Simulation summary

CCSD(T) with measured sublimation enthalpies gives the reaction Ru(CH2CHCHCH2)(PhEt)(g) + 32 O3(g) → Ru(s) + 12 CO2(g) + 32 O2(g) + 8 H2O(g) (PhEt: ethylbenzene) a ΔH_rxn(298 K) of -118.96 eV.
ωB97M-V with measured sublimation enthalpies predicts that the reaction MoO2I2(g) + 2/9 (CH3)3CNH2(g) → Mo(s) + 8/9 CO2(g) + 1/9 N2(g) + 2/9 H2O(g) + 2 HI(g) (remark: this method missed its lab check) has a ΔH_rxn(298 K) of -0.04 eV.